Simulation summary

Calculations on TmSb (Fm-3m) with DFT (LDA) (remark: doubtful: the average over energy may be far from the value at the Fermi level itself, and can even change the other way) yield a mean density of states in a window of roughly ±0.2 eV centred on E_F of 4.283 states/eV per atom.

Calculations on L21 MnNi2Sb with rSCAN yield a mean density of states in a window of roughly ±0.2 eV centred on E_F of 0.493 states/eV per atom, a mean magnitude of the group velocity on the Fermi surface of 4.866 10⁵ m/s, a DOS spin polarization near E_F of -15.40 % and a highest spin magnetic moment among all atomic sites of 3.881 μ_B.

Calculations on the tungsten platinum sulfide WPtS4 (P2/m) (under 6 GPa) with TPSS yield a mean density of states in a window of roughly ±0.2 eV centred on E_F of 0.477 states/eV per atom.

Calculations on the lead strontium copper oxide PbSrCuO3 (Imm2) (cell parameters taken from BaSrCuO3) with PBE+rVV10L yield a mean density of states in a window of roughly ±0.2 eV centred on E_F of 0.125 states/eV per atom.

With DFT-PBEsol, we obtain for lanthanum hexaboride (Pm-3m) (under 5 GPa) a mean density of states in a window of roughly ±0.2 eV centred on E_F of 0.122 states/eV per atom.

With SCAN, we obtain for the potassium tungsten silver iodide K2WAgI6 (Fm-3m) a mean density of states in a window of roughly ±0.2 eV centred on E_F of 1.082 states/eV per atom.

Calculations on the silver antimonide Ag3Sb (Pmmn) (ε_biax = +1% in the (010) plane) with DFT-PBE yield a mean density of states in a window of roughly ±0.2 eV centred on E_F of 0.248 states/eV per atom, a total energy per atom referenced to zero strain of 1.140 meV per atom and a mean biaxial stress (tension positive) of 0.942 GPa.

Calculations on the vanadium hafnium tantalum carbide V2HfTa2C5 (Immm) (ε_biax = +0.8% in the (010) plane) with DFT-r2SCAN (remark: doubtful: the k-mesh, or the interpolation on it, may be too coarse) yield a mean density of states in a window of roughly ±0.2 eV centred on E_F of 0.364 states/eV per atom.